Simulation summary

Compound  System  Theory  Remark  Ground-state Bader charge of Si [e]  q_Bader(Si) with the core hole (hole charge included) [e]  Range of initial-state Si 2p3/2 core-level shifts among like atoms (max − min) [eV]
clean (0001) surface of β-Si3N4  surface Si atom (bonded to 3 N, and to Cl of the adsorbate; 0.3 Å below the adsorbate-free surface's top heavy atom; Si-N 1.61 to 1.75 Å, Si-adsorbate Cl 2.24 Å; one of 2 alike) beside intact adsorbed TaCl5, adsorbate coverage of 0.67 per nm²  r2SCAN on r2SCAN+rVV10 geometries  the surface is metastable, as it has a lower form; partly dissociated, with a bond stretched by over 18%  3.00  2.81  0.32